orthorhombic In1 Te2 Y3 (No. 71) / r2SCAN+rVV10 (remark: without scattering by electrons; metallic, and in good metals electrons carry most of the heat; the lattice part leaves out scattering by electrons, so may be too high) / lattice thermal conductivity along the a axis at room temperature from the Boltzmann transport equation with r2SCAN: 13.96 W m⁻¹ K⁻¹ / lattice thermal cond. κ_latt ∥ b (T = 300 K, r2SCAN, Boltzmann eq.): 23.02 W m⁻¹ K⁻¹ / c-axis lattice thermal conductivity at room temperature from the Boltzmann transport equation with r2SCAN: 13.94 W m⁻¹ K⁻¹ / average lattice thermal conductivity κL at room temperature without isotope scattering (Boltzmann transport equation, r2SCAN): 17.31 W m⁻¹ K⁻¹ / largest principal value of the r2SCAN BTE lattice thermal conductivity tensor at room temperature: 23.02 W m⁻¹ K⁻¹
tetragonal Dy1 Ir2 Si2 (No. 129) / r²SCAN / shear modulus μ: 71 GPa / E: 190 GPa